Calculated properties

| formula | case | theory | remark | result |
|---|---|---|---|---|
| antipolar Pbca HfO$_{2}$ (010) slab in vacuum (8 cation layers) | indexed with a = 10.0 Å, b = 5.2 Å, c = 5.0 Å, no adsorbates | LDA on r2SCAN+rVV10 geometries | not checked against measurements | surface energy σ (mean of both faces) 2.04 J/m²; total energy relative to the bulk m-phase (P21/c) 428.6 meV per cation; E$_{rel}$ of the parent crystal (reference: bulk monoclinic P21/c) 28.9 meV per cation; abs(E$_{vac}$(top face) − E$_{vac}$(bottom face)) 0.00 eV |
| isolated slab with 2 metal-atom layers built from bulk P42/nmc Hf$_{0.5}$Zr$_{0.5}$O$_{2}$ in the (101) orientation | orientation given in the axes of a 3.6 × 3.6 × 5.2 Å cell, Hf planes alternating with Zr planes, 4 H$_{2}$O per surface, in-plane cell area 45 Å² | HSE06 on r2SCAN+rVV10 geometries | the same calculation in r2SCAN+rVV10 missed its lab check | surface energy σ (mean of both faces, relative to the crystal and free H2O at 0 K) -0.22 J/m²; [E(slab + n H$_{2}$O) − E(bare slab) − n E(H$_{2}$O)]/n -0.942 eV |